DFT results

r2SCAN gives monoclinic Sc₆Se₅Si [C2/m] a bulk elastic modulus of 83 GPa.